beta-silver gallium oxide by r²SCAN+rVV10 → E_f -1.36 eV per atom
Cu13Ni3 in Amm2 by DFT-r2SCAN → magnetic moment 0.00 Bohr magnetons per atom
AgRhS2 in P21/m, gap: HSE06, wavelength: 589, thickness: 500 by DFT-r2SCAN → calculated Kane parameter Ep for the transition across the lowest direct bandgap 1.03 eV
EuPdH3 in Pm-3m by DFT-r2SCAN → magnetic moment 1.39 Bohr magnetons per atom
Sr3AlAs3 in Cmce by r²SCAN+rVV10 → E_f -1.28 eV per atom
zinc-blende BeSe in F-43m by AFQMC on cohesion (with the RPA's size correction) → auxiliary-field QMC cohesive energy E_coh 4.10 eV per atom, fraction of the cohesive energy due to electron correlation 29 %; vs experiment: cohesive energy = 725 kJ/mol (heats of formation)
BaBe2N2 in I4/mcm by DFT-HSE06 → calculated band-gap energy 2.34 eV
BBrN2Sr2 in R-3m by AFQMC on cohesion (with the RPA's size correction) → auxiliary-field QMC cohesive energy E_coh 4.997 eV per atom, fraction of the cohesive energy due to electron correlation 32 %
Al2GeZr in I4/mmm by DFT-r2SCAN → rigidity modulus 72 GPa, E-modulus 178 GPa
CaAlSiN3 in Cc, (100) surface by DFT-r2SCAN (remark: may be polar) → surface formation energy 2.06 J m⁻²
Ga3Ti5Zn in P63/mcm by DFT-r2SCAN → largest local moment 0.51 μ_B, magnetization 0.00 T, magnitude of the spin polarisation of the Fermi-level density of states 0.00 %, lowest energy among non-FM spin configurations, referenced to FM -5 meV per magnetic atom
B2Mn2Si in Cmmm by DFT-r2SCAN → mean atomic volume 9.1 A^3/atom